First-principles data

- a single Cr adatom at a B step (with a triangular microfacet) of Pt(111): PBEsol energy at the step's foot relative to the terrace -0.806 eV
- NF3 adsorbed on bare Cu(100), coverage 0.99 per nm², reacted: split into NF (on Cu) and 2 × F (on Cu), 2 F-N bonds opened: vdW-DF2 (remark: the same calculation in r2SCAN+rVV10 missed its lab check; other products may be lower) reactive adsorption energy from the gas (negative if exothermic) -5.09 eV
- Ti_3 on hydroxylated α-Al2O3(0001) (15.3 bridging OH nm⁻²), lowest form found, including any reaction with the surface: rev-vdW-DF2 (remark: the same calculation in r2SCAN+rVV10 missed its lab check; includes the adatoms' reaction with the surface's H; it reacts with the surface, and a lower structure may well be missing) binding energy per atom against isolated adatoms (positive if bound) -1.13 eV
- zinc-blende GaSb [F-43m, no. 216], vanadium-for-gallium substitution, net spin 2 μB at charge 0 and 3 μB at charge -1: DD-r2SCAN (remark: such values missed their lab check) emission width at 0 K (hole capture at charge -1) 0.08 eV
- Si–Si acid hydrolysis of Si(SiH3)2F-SiH3 (silicon cluster model, aqueous, with H3O⁺), 3 further explicit waters, etchant at 1 mol/L, associative path: ωB97M-V/SMD//B3LYP-D4 (remark: this method missed its lab check; probably too high, as the hydronium must stay beside the bond) Gibbs energy of the reactant complex relative to the separated reactants (25 °C) 36.4 kJ/mol, Gibbs energy of the second transition state relative to the separated reactants (Si-Si breaks and 2 H transfers, 25 °C) 166.4 kJ/mol, Gibbs energy of the product complex relative to the separated reactants (25 °C) -45.8 kJ/mol
- SiH2Cl(ads) on Mo3Si(110) with Si termination and a precoverage of 8.9 Si/nm², 1.35 nm² cell: rev-vdW-DF2 (remark: this method missed its lab check on clean surfaces) formation energy (against SiH4(g), HCl(g) and H2(g)) -1.68 eV, change in adsorption energy from the clean surface (positive if weaker) 0.30 eV
- reaction 2 Ni(CH2CHCH2)Cp(g) + 7 Al(C2H5)3(g) → Ni2Al3(s) + 2 Al(CH2CHCH2)(C2H5)2(g) + 2 AlCp(g) + 17 C2H4(g) + 17/2 H2(g): RPBE//rev-vdW-DF2 (remark: this method missed its lab check, putting depositions too far uphill) electronic reaction energy 10.61 eV, reaction free energy with each gas at 1 bar (200 °C) -4.24 eV, reaction free energy with each gas at 1 bar (300 °C) -6.84 eV, reaction free energy with each gas at 1 bar (400 °C) -9.41 eV
- isolated Mg adatom at the A step of stepped Rh(111) (square microfacet): transition-state theory on r2SCAN+rVV10 with PBEsol's prefactor (remark: this method missed its lab check on barriers; the slab's magnetism may be an artefact) rate per path of descending the step by a hop (25 °C) 56000 s⁻¹, rate per path of descending the step by a hop (100 °C) 1.9e+06 s⁻¹, rate per path of descending the step by a hop (250 °C) 1e+08 s⁻¹, rate per path of descending the step by a hop (400 °C) 9.3e+08 s⁻¹
- α-quartz SiO2(0001) surface with 9.7 F atoms/nm², etch step (*O)2SiF2 + HF(g) + H2O(g) → (*O)SiF3 + *OH + H2O(g) (HF breaking the Si-O back bond, with H2O as the proton's relay), 1.44 nm² cell: RPBE//r2SCAN+rVV10 (remark: r2SCAN+rVV10 missed its lab check on barriers; a barrierless path may exist; a better way to the gas may need less; a state may be no true minimum; the saddle may be that of another motion) overall barrier (largest rise from any state to a later one, desorption included) 1.23 eV
- protonolysis reaction WBr5(g) + CH3CH2OH(g) → W(CH3CH2O)Br4(g) + HBr(g): r2SCAN-D4//ωB97X-D3(BJ) (remark: the same calculation in ωB97M-V missed its lab check on transition metals' reaction enthalpies; strong spin-orbit coupling is left out) reaction enthalpy at 298 K -49.7 kJ/mol
- atomic oxygen on Ru(10-15) with a preadsorbed 1,3-CHD coverage of 1.2 nm⁻², 1.69 nm² cell, chd: 1,3-cyclohexadiene: optB88-vdW//rev-vdW-DF2 (remark: the same calculation in rev-vdW-DF2 missed its lab check on clean surfaces; the clean surface's cell may differ in width) change in adsorption energy from the clean surface (positive if weaker) -0.07 eV
- AlN with an amorphous structure, reaction Al-N + H2S → Al-SH + H-N of one molecule with one Al-N bond, at one 1.87 Å bond picked as typical, with the attacked Al bonded to 4 N, and the leaving N to 3 Al at angles of 110° and 114° to the bond, before the molecule comes: r2SCAN+rVV10 (remark: a learned potential made the glass) Bader charge of the attacked Al 2.41 e, Bader charge of the leaving N -2.34 e
- C_i near the nitrided SiO2/4H-SiC(11-20) interface, 0.1 Å into the amorphous SiO2 from interface 2, bonded to 1 H + 1 N + 1 Si at charge +2, bonded to 1 O + 2 Si at charge -2, Fermi level at the VBM of 4H-SiC, against graphite: r2SCAN (remark: one site in one model; includes a wider rearrangement of the stack; its rebonding leaves an atom further out short of a bond; not converged with the cell's size; not checked against measurements) formation energy (charge -2) 9.53 eV
- CF2 adsorbed on GaN(0001), with three Cl for every four top Ga atoms, coverage 0.95 per nm², intact: r2SCAN+rVV10 (remark: the slab has an unscreened polarization field; a bond of the surface opens) shortest bond from adsorbate C to surface Ga 2.07 Å, shortest bond from adsorbate C to surface Cl 1.91 Å, largest change in C-F bond length on adsorption 0.063 Å
- bixbyite In2O3 [Ia-3], As on O's site, charge +2, spin 1/2, about C1 symmetry, nucleus: O with 4 In at 2.14 to 2.24 Å, 3.56 Å from the atom with the most spin: r2SCAN on HSE06 geometries (remark: this charge is never the stable one; in a test radical the isotropic part was over 25% off the all-electron value) isotropic ¹⁷O hyperfine coupling a -12.7 MHz, axial ¹⁷O hyperfine coupling b (A∥ = a + 2b) -6.10 MHz
- amorphous In-Ga-Zn oxide (In:Ga:Zn = 3:2:1), O atom (bonded to 1 Ga and 2 Zn at 1.80 to 1.92 Å), defect-free, quenched sample 5: r2SCAN with semicore states (remark: such values missed their lab check; a learned potential made the glass) quadrupole coupling C_Q of ¹⁷O 5.41 MHz